Simulation summary

triclinic Ag2W2O7 (silver pyrotungstate) (space group P-1)
functional: r²SCAN
strongest infrared line: 722 cm-1
strongest infrared line's intensity: 2050 km/mol
total infrared intensity: 10281 km/mol
highest polar longitudinal frequency: 1003 cm-1

monoclinic TaOI2 (space group C2/m)
functional: r²SCAN+rVV10 and r²SCAN
strongest infrared line: 401 cm-1
strongest infrared line's intensity: 4835 km/mol
total infrared intensity: 5399 km/mol
highest polar longitudinal frequency: 734 cm-1